First-principles data

Fe3MnP4 in Pmm2 by DFT (r2SCAN) => volume per atom 11.1 Å^3/atom